Crystal & Case & Method & Remark & Change in ionisation energy from the bare film (from the bulk band edge, mean of both faces) [eV] \\
\hline
vacuum-separated ZrO$_{2}$ (001) slab containing 6 cation planes and constructed from the tetragonal structure (space group P42/nmc) & indexed on a 3.6 × 3.6 × 5.2 Å cell, with 2 × (O replaced by NH) on each face per 26 Å² cell & r²SCAN+rVV10 & not checked against measurements; the bare film is only metastable; sensitive to the arrangement of H & -1.96 \\
a free-standing (101) film of 8 cation layers cut from polar orthorhombic (Pca21) Hf0.5Zr0.5O2 & polar axis c, Hf and Zr in alternate planes, at -1.5% biaxial strain, with 1 × (OH⁻ added on the positive face and H⁺ added on the negative face) per 36 Å² cell & r²SCAN+rVV10 & not checked against measurements; the bare film is only metastable; sensitive to the arrangement of H & -0.41 \\
a free-standing (011) film of 8 cation layers cut from polar orthorhombic (Pca21) HfO2 & polar axis c, 1×2 cell, with 3 × (F⁻ added on the positive face and O replaced by F on the negative face) per 74 Å² cell & r²SCAN+rVV10 & not checked against measurements; the bare film is only metastable; it may have no barrier to the lower form; only metastable & 0.99 \\